Computed values

r²SCAN + a Boltzmann size-effect model run on LaCu2 (space group P6/mmm, no. 191), no grain boundaries, completely diffuse surface scattering, orientation average (remark: not checked against measurements; its bulk resistivity comes from a calculation that missed its lab check) finished: thin-film resistivity at 295 K (5 nm thick) = 31.8 μΩ cm, thin-film resistivity at 295 K (10 nm thick) = 25.8 μΩ cm, thin-film resistivity at 295 K (20 nm thick) = 22.8 μΩ cm, thin-film resistivity at 295 K (50 nm thick) = 21.1 μΩ cm
r²SCAN + a Boltzmann size-effect model run on Al5W (space group P6322, no. 182), J ∥ [11-20] on (0001), single crystal, Fuchs-Sondheimer-type diffuse surfaces with p = 0 (remark: not checked against measurements; its bulk resistivity comes from a calculation that missed its lab check) finished: thin-film resistivity at 295 K (5 nm thick) = 29.1 μΩ cm, thin-film resistivity at 295 K (10 nm thick) = 20.2 μΩ cm, thin-film resistivity at 295 K (20 nm thick) = 15.2 μΩ cm
r²SCAN + a Boltzmann size-effect model run on C11b MoSi2, J ∥ [1-10] on (111), single crystal, Fuchs-Sondheimer-type diffuse surfaces with p = 0 (remark: not checked against measurements; its bulk resistivity comes from a calculation that missed its lab check) finished: thin-film resistivity at 295 K (5 nm thick) = 69.6 μΩ cm, thin-film resistivity at 295 K (10 nm thick) = 46.3 μΩ cm, thin-film resistivity at 295 K (20 nm thick) = 33.0 μΩ cm
r²SCAN + a Boltzmann size-effect model run on Al2CuMg (space group Cmcm), (110) top surface, current along [1-10], single crystal with fully diffuse surfaces (remark: not checked against measurements; its bulk resistivity comes from a calculation that missed its lab check) finished: thin-film resistivity at 295 K (5 nm thick) = 24.7 μΩ cm, thin-film resistivity at 295 K (10 nm thick) = 16.7 μΩ cm, thin-film resistivity at 295 K (20 nm thick) = 12.4 μΩ cm
r²SCAN + a Boltzmann size-effect model run on B33 ZrAl, J ∥ [100] on (001), single crystal, Fuchs-Sondheimer-type diffuse surfaces with p = 0 (remark: not checked against measurements; its bulk resistivity comes from a calculation that missed its lab check) finished: thin-film resistivity at 295 K (5 nm thick) = 21.2 μΩ cm, thin-film resistivity at 295 K (10 nm thick) = 19.1 μΩ cm, thin-film resistivity at 295 K (20 nm thick) = 18.1 μΩ cm
r²SCAN + a Boltzmann size-effect model run on C49 HfSi2 (space group Cmcm), (010) top surface, current in that plane and perpendicular to [001], single crystal with fully diffuse surfaces (remark: not checked against measurements; its bulk resistivity comes from a calculation that missed its lab check) finished: thin-film resistivity at 295 K (5 nm thick) = 23.3 μΩ cm, thin-film resistivity at 295 K (10 nm thick) = 18.8 μΩ cm, thin-film resistivity at 295 K (20 nm thick) = 16.3 μΩ cm
r²SCAN + a Boltzmann size-effect model run on hexagonal Pd2Si, J ∥ [0001] on (11-20), single crystal, Fuchs-Sondheimer-type diffuse surfaces with p = 0 (remark: not checked against measurements; its bulk resistivity comes from a calculation that missed its lab check; the phonons aren't converged) finished: thin-film resistivity at 295 K (5 nm thick) = 31.5 μΩ cm, thin-film resistivity at 295 K (10 nm thick) = 24.9 μΩ cm, thin-film resistivity at 295 K (20 nm thick) = 21.4 μΩ cm
r²SCAN + a Boltzmann size-effect model run on cubic Laves phase Al2La, J ∥ [1-10] on (110), single crystal, Fuchs-Sondheimer-type diffuse surfaces with p = 0 (remark: not checked against measurements; its bulk resistivity comes from a calculation that missed its lab check) finished: thin-film resistivity at 295 K (5 nm thick) = 65.0 μΩ cm, thin-film resistivity at 295 K (10 nm thick) = 57.9 μΩ cm, thin-film resistivity at 295 K (20 nm thick) = 54.5 μΩ cm
r²SCAN + a Boltzmann size-effect model run on L12 ScPd3 (space group Pm-3m), (111) top surface, current in that plane and perpendicular to [10-1], single crystal with fully diffuse surfaces (remark: not checked against measurements; its bulk resistivity comes from a calculation that missed its lab check) finished: thin-film resistivity at 295 K (5 nm thick) = 30.7 μΩ cm, thin-film resistivity at 295 K (10 nm thick) = 21.7 μΩ cm, thin-film resistivity at 295 K (20 nm thick) = 16.5 μΩ cm
r²SCAN + a Boltzmann size-effect model run on LiIrIn2 (space group Fm-3m), (001) top surface, current along [110], single crystal with fully diffuse surfaces (remark: not checked against measurements; its bulk resistivity comes from a calculation that missed its lab check) finished: thin-film resistivity at 295 K (5 nm thick) = 19.5 μΩ cm, thin-film resistivity at 295 K (10 nm thick) = 14.6 μΩ cm, thin-film resistivity at 295 K (20 nm thick) = 11.7 μΩ cm
r²SCAN + a Boltzmann size-effect model run on C54-TiSi2, (110) surface on top, current in-plane and orthogonal to [1-10], single-crystal, purely diffuse surfaces, axes labelled a shortest, c longest (remark: not checked against measurements; its bulk resistivity comes from a calculation that missed its lab check) finished: thin-film resistivity at 295 K (5 nm thick) = 25.5 μΩ cm, thin-film resistivity at 295 K (10 nm thick) = 18.7 μΩ cm, thin-film resistivity at 295 K (20 nm thick) = 15.1 μΩ cm
RPBE + a Boltzmann size-effect model run on L12 TiRh3, no grain boundaries, completely diffuse surface scattering, orientation average (remark: not checked against measurements; its bulk resistivity comes from a calculation that missed its lab check) finished: thin-film resistivity at 295 K (5 nm thick) = 21.2 μΩ cm, thin-film resistivity at 295 K (10 nm thick) = 17.5 μΩ cm, thin-film resistivity at 295 K (20 nm thick) = 15.6 μΩ cm, thin-film resistivity at 295 K (50 nm thick) = 14.5 μΩ cm
r²SCAN + a Boltzmann size-effect model run on half-Heusler MgNiBi (space group F-43m), (001) top surface, current along [110], single crystal with fully diffuse surfaces (remark: not checked against measurements; its bulk resistivity comes from a calculation that missed its lab check) finished: thin-film resistivity at 295 K (5 nm thick) = 20.6 μΩ cm, thin-film resistivity at 295 K (10 nm thick) = 15.6 μΩ cm, thin-film resistivity at 295 K (20 nm thick) = 12.7 μΩ cm
r²SCAN + a Boltzmann size-effect model run on Al2Y (space group Fd-3m), averaged over orientations, single crystal with fully diffuse surfaces (remark: not checked against measurements; its bulk resistivity comes from a calculation that missed its lab check) finished: thin-film resistivity at 295 K (5 nm thick) = 46.6 μΩ cm, thin-film resistivity at 295 K (10 nm thick) = 37.4 μΩ cm, thin-film resistivity at 295 K (20 nm thick) = 32.6 μΩ cm, thin-film resistivity at 295 K (50 nm thick) = 29.8 μΩ cm
PBEsol + a Boltzmann size-effect model run on B19 MoRh (space group Pmma), (100) top surface, current along [010], single crystal with fully diffuse surfaces (remark: not checked against measurements; its bulk resistivity comes from a calculation that missed its lab check; the lattice has imaginary phonons at 295 K in one or more functionals) finished: thin-film resistivity at 295 K (5 nm thick) = 13.1 μΩ cm, thin-film resistivity at 295 K (10 nm thick) = 11.4 μΩ cm, thin-film resistivity at 295 K (20 nm thick) = 10.5 μΩ cm
RPBE + a Boltzmann size-effect model run on L10 CuAu (space group P4/mmm), (001) top surface, current in that plane and perpendicular to [100], single crystal with fully diffuse surfaces (remark: not checked against measurements; its bulk resistivity comes from a calculation that missed its lab check; the lattice has imaginary phonons at 295 K in one or more functionals) finished: thin-film resistivity at 295 K (5 nm thick) = 10.4 μΩ cm, thin-film resistivity at 295 K (10 nm thick) = 7.33 μΩ cm, thin-film resistivity at 295 K (20 nm thick) = 5.48 μΩ cm